the unimolecular decomposition of RuCl3(OH)(g) to RuCl2(OH)(g) and Cl(g) was studied in PBE0-D3(BJ)//ωB97X-D3(BJ) (remark: not checked against measurements; a ground state's spin is unsure), where its bond strength (BDE, 0 K) equals 2.50 eV.

the gas-phase dissociation GeMeBr2 → GeMeBr + Br was studied in PBE0-D3(BJ)//ωB97X-D3(BJ) (remark: not checked against measurements), where its bond strength (BDE, 0 K) equals 2.20 eV.